When the transition state for MoCl₅ + cyclo[OSiH₂OSiH₂OSiH₂] → Mo(OSiH₂OSiH₂OSiH₂Cl)Cl₄ in the gas phase (doublet path; second reactant: a molecular model of a siloxane ring of three Si; surface modeled: silica) is calculated with ωB97X-D3(BJ), the absolute frequency of the imaginary mode is 159 cm^-1, the Hirshfeld partial charge summed over the first reactant's atoms is 0.06 e and the integrated spin density on the atoms of reactant 1 is 0.99.

We ran ωB97M-V//ωB97X-D3(BJ) on the gas-phase dissociative electron attachment e⁻ + Ta(iPr)Cl4 → TaCl4⁻ + iPr (remark: not checked against measurements; a ground state's spin is unsure) and found that its thermodynamic energy threshold E_thr at 0 K is 0.09 eV.

We ran r2SCAN+rVV10 on rescaled PBEsol geometries on the loosely packed step along the [112̄] direction on the (111) facet of aluminum (Al) (Fm3̄m, cubic) (no reconstruction, monolayer-high, from the (132) vicinal surface with 5.7 Å wide terraces) (remark: this method missed its lab check) and found that its energy to form one repeat length of step edge is 507 meV and its step energy per unit length is 104.0 meV/Å.

We ran rev-vdW-DF2 on the reaction cyclo[CH(SiH2)CHCHCHCH]* → cyclo[CH(SiH)CHCHCHCH]* + H* on Si-terminated Mo3Si(110) (remark: this method missed its lab check) and found that its ETS − EIS, with the adsorbed reactant as initial state is 0.40 eV.

When the elementary step PF₂O* + * → PF₂* + O* on Mo(110) is calculated with RPBE//rev-vdW-DF2, the ETS − EIS, with the adsorbed reactant as initial state is 0.62 eV.

We ran DFT (PBEsol) on polar orthorhombic (Pca21) Hf0.5Zr0.5O2 with Si on 6.25% of the cation sites (clamped to the polar phase's (001) plane at +2% biaxial strain, in its own lowest orientation, one quasi-random Hf15Zr15Si2O64 cell) (remark: not checked against measurements) and found that its minimum pseudocubic lattice parameter is 4.967 Å, its intermediate pseudocubic lattice parameter is 5.118 Å and its largest pseudocubic lattice parameter is 5.388 Å.

When an O atom (bonded to 1 Si at 1.59 Å and 1 Pt at 2.00 Å with an angle of 132°; 1.8 Å into the amorphous SiO2 from the electrode's outer plane) in a stack of Pt/a-SiO₂/Pt junction with (111)-oriented electrodes is calculated with LAK ΔSCF on r2SCAN geometries (remark: atoms' shifts narrowly missed their lab check; one small model of the interface; the stack has a lower, rebuilt form; the oxide's binding energies are probably too high), the O 1s binding energy relative to the Fermi level, calibrated to one measured line is 529.43 eV.

We ran hybrid DFT (HSE06) on N_i in a supercell of m-HfO₂(001) between Ti₃AlC(001) electrode slabs (electrode outer plane, interface 1, 7.5×10¹³/cm²) (remark: one site in one model; run without spin; only its sign was checked against measurements) and found that its electron barrier shift (positive for an increase in effective work function) is -0.04 eV.

When a capacitor at V = 0 (film: wurtzite Al₀.₆₇Sc₀.₃₃N (0001), both electrodes: RuAl (001) with Al termination) (8 cation layers thick, ordered alloy with zigzag minority-cation chains, CsCl-type RuAl strained to match the film, abrupt interfaces, single domain) is calculated with PBEsol on r2SCAN+rVV10 geometries (remark: the same calculation in HSE06 missed its lab check; the electrode is strained by up to 5.5%), the electron injection barrier at the electrode from which the polarization points away is 0.54 eV, the conduction-band offset from the electrode Fermi level (P toward the interface) is 0.61 eV, the p-type SBH (polarization away from the interface) is 2.27 eV and the p-type Schottky barrier with polarisation pointing towards the interface is 2.21 eV.

When hydrogen interstitial (H_i) in a-In-Ga-Zn-O with In:Ga:Zn = 1:3:6 (S2 (154-atom structural model)) is calculated with HSE06 + transition-state theory with r2SCAN prefactors (remark: a learned potential made the glass; the activation energy is too high, to judge by measurements), the Ea of defect diffusion in charge state +1, 100–400 °C is 1.29 eV and the log D0 (base 10, D0 in cm²/s) from the Arrhenius relation D = D0 exp(-Ea/kT), q = +1, 100 to 400 °C is -0.6.

We ran DFT (r2SCAN) on monoclinic (P21/c) ZrO2 with Ca on 3.12% of the cation sites and compensating vacancies on 1.56% of the O sites (clamped to the polar phase's (001) plane at +1% biaxial strain, in its own lowest orientation, one quasi-random Zr31CaO63 cell) (remark: not checked against measurements) and found that its minimum pseudocubic lattice parameter is 5.127 Å, its intermediate pseudocubic lattice parameter is 5.287 Å and its largest pseudocubic lattice parameter is 5.341 Å.

When the reaction Si2H6(g) + H* → SiH3* + SiH4(g) (exchange with a surface group; the molecule's Si atom gives one of its own H atoms to the leaving group, and takes the surface's) at a surface Si atom on H-passivated Si(001)-(2×1) with −1.5% biaxial in-plane strain (surface supercell of 2.29 nm²) is calculated with transition-state theory on RPBE//r2SCAN+rVV10 (remark: not checked against measurements), the log₁₀ of the rate of crossing the barrier from the gas, per free site, in s⁻¹, at p = 1 Torr and T = 400 °C is -12.5, the log₁₀ of the rate of crossing the barrier from the gas, per free site, in s⁻¹, at p = 1 Torr and T = 600 °C is -9.0, the log₁₀ of the rate of crossing the barrier from the gas, per free site, in s⁻¹, at p = 1 Torr and T = 800 °C is -6.8 and the log₁₀ of the rate of crossing the barrier from the gas, per free site, in s⁻¹, at p = 1 Torr and T = 1000 °C is -5.2.

We ran harmonic transition-state theory on rev-vdW-DF2 on loss of one H atom from adsorbed CH₂OH to the surface, forming CHOH* and H*, on Si-terminated Mo₅Si₃(110) (remark: this method missed its lab check on barriers; the barrier may be too low, as DFT didn't follow the whole path) and found that its log10 k_fwd (s⁻¹) at 200 °C is 7.7, its log10 k_fwd (s⁻¹) at 300 °C is 8.7, its log10 k_fwd (s⁻¹) at 400 °C is 9.4 and its base-10 logarithm of the per-site reverse rate constant in s⁻¹ at 300 °C and unit coverages is 7.9.

We ran HSE06 + a hydrogenic model with r2SCAN's band mass on Ge-site Cu (Cu_Ge) in α-germanium telluride (R3m, rhombohedral) (remark: spin-orbit coupling matters here, and is left out; less sure for a partly filled d or f shell; this method missed its lab check) and found that its (1-/0) CTL above the VBM is 0.00 eV and its (1-/0) CTL below the CBM is 0.73 eV.

When Ti-site Ru (Ru_Ti) in PZT 50/50 (Pb₂ZrTiO₆) (R3m, rhombohedral) is calculated with DD-RSH-CAM, the nearest-neighbour Ru–O distance, charge state 0 is 1.91 Å, the distance of the Ru atom from the lattice site, charge 0 is 0.13 Å, the nearest-neighbour Ru–O distance, charge state -1 is 2.03 Å, the distance of the Ru atom from the lattice site, charge -1 is 0.15 Å, the nearest-neighbour Ru–O distance, charge state -2 is 2.09 Å and the distance of the Ru atom from the lattice site, charge -2 is 0.15 Å.

When a C atom (bonded to 2 H and 2 C; one of 2 alike) of intact adsorbed 3-hexyne on bare W(110) slab (adsorbate coverage of 0.88 per nm²) is calculated with r2SCAN ΔSCF on r2SCAN+rVV10 geometries (remark: its lab check passed, but had no case like this), the C 1s binding energy (referenced to the Fermi level, calibrated to one measured line) is 284.87 eV.

We ran scalar-relativistic r2SCAN on a pair of neutral As and La atoms in vacuum (energetically most favorable electronic state identified) and found that its ΔE from the lowest to the next-lowest electronic configuration found at R = 0.5 Å is 0.56 eV, its ΔE from the lowest to the next-lowest electronic configuration found at R = 0.7 Å is 0.09 eV, its ΔE from the lowest to the next-lowest electronic configuration found at R = 0.8 Å is 0.61 eV, its ΔE from the lowest to the next-lowest electronic configuration found at R = 0.9 Å is 0.77 eV, its ΔE from the lowest to the next-lowest electronic configuration found at R = 1 Å is 0.74 eV and its ΔE from the lowest to the next-lowest electronic configuration found at R = 1.1 Å is 0.67 eV.

We ran r2SCAN on r2SCAN+rVV10 geometries on a C atom (in C9H17HfN2O3; bonded to H, 2 C and Hf; one of 5 alike) of the adsorbed product of the step O-Hf(C5H5)(NMe2)2* + O3 → O-Hf(C5H5)(NMe2)(NMeCH2-OOOH)* (earlier: HfCp(NMe2)3 binds at O-H and loses NMe2 as HNMe2) on α-cristobalite SiO2(101) with 4.9 single silanols per nm² (coverage 0.61 per nm²) (remark: the product may have lower forms) and found that its ground-state Bader charge of C is -0.24 e, its atoms-in-molecules (AIM) charge on C with the core vacancy present and its charge counted is -1.28 e, its increase in the adsorbate's Bader electron population with the core hole (an overestimate of the charge transfer) is 0.11 and its max–min spread in initial-state C 1s chemical shifts among like atoms is 0.22 eV.

When an interstitial C atom (Cᵢ) in Re₂Al (I4/mmm, tetragonal) is calculated with RPBE (remark: not checked against measurements), the defect formation energy relative to the lowest-energy C site at the Re-rich limit where a native defect becomes spontaneous is 0.00 eV, the defect formation energy relative to the lowest-energy C site at the Al-rich limit where a native defect becomes spontaneous is 0.00 eV and the formation energy relative to the most stable C site, at the midpoint of the chemical potential range is 0.00 eV.

We ran r2SCAN+rVV10 on the reaction Hf(NMe2)4 → C8H23HfN4* + H* (by C-H scission, on the surface's metal atoms; Hf(NMe2)4 = tetrakis(dimethylamido)hafnium) at a full inhibitor layer of bis(dimethylamino)dimethylsilane (bound by SiMe2(NMe2)2 → SiC4H12N* + C2H6N*; 1.1 per nm²), less one molecule per cell, on clean (100) surface of TiN (supercell area of 1.78 nm²) and found that its length of the reacting C–H bond in the transition-state structure is 1.64 Å, its length of the reacting H–Ti bond in the transition-state structure is 1.78 Å and its length of the reacting C–Ti bond in the transition-state structure is 2.47 Å.

When an O atom (bonded to 2 In and 2 Zn; 3.01 Å from the defect) at an O vacancy (charge +2; the missing O was bonded to 2 In and 2 Zn; nearest metals Zn at 1.7 Å, In at 2.6 Å, Ga at 3.0 Å, Zn at 3.1 Å and Zn at 3.2 Å) in non-crystalline In–Ga–Zn oxide with [In]:[Ga]:[Zn] = 1:1:2 is calculated with DFT (r2SCAN) (remark: not checked against measurements; a learned potential made the glass; includes a lasting rearrangement of the glass; without the cell's charged background, about 0.2 eV higher per unit of positive charge; with the core hole its sign may differ), the O 1s binding energy shift in the initial-state approximation, relative to the O mean in the pristine film is 0.49 eV and the O 1s binding energy shift in the initial-state approximation, relative to the same atom without the defect is 0.24 eV.

When the conversion of SiN(CH₃)₂* + H* to HN(CH₃)₂* + Si* over δ-Ni₂Si(100) with Ni termination (b the shortest axis, c the longest) is calculated with harmonic transition-state theory on r2SCAN+rVV10//rev-vdW-DF2 (remark: the same calculation in rev-vdW-DF2 missed its lab check on barriers), the log₁₀(k1/s⁻¹), forward step, per site with θ = 1 for each adsorbed reactant, T = 200 °C is -5.3, the log₁₀(k1/s⁻¹), forward step, per site with θ = 1 for each adsorbed reactant, T = 300 °C is -2.1 and the log₁₀(k1/s⁻¹), forward step, per site with θ = 1 for each adsorbed reactant, T = 400 °C is 0.1.

We ran harmonic transition-state theory on rev-vdW-DF2 on loss of one F atom from adsorbed SiHF to the surface, forming SiH* and F*, on Si-terminated TaSi₂(101̄2) (remark: this method missed its lab check on barriers; the surface itself rearranges) and found that its log10 k_fwd (s⁻¹) at 200 °C is 6.0, its log10 k_fwd (s⁻¹) at 300 °C is 7.2, its log10 k_fwd (s⁻¹) at 400 °C is 8.0 and its base-10 logarithm of the per-site reverse rate constant in s⁻¹ at 300 °C and unit coverages is 7.2.

When Zr2CuGe4 (Cmcm) (r2SCAN structure, axes c < a < b) is calculated with hybrid DFT (HSE06), the ballistic-limit conductance per cross-sectional area, current crossing the (111) plane is 0.348 ×10¹⁵ S/m².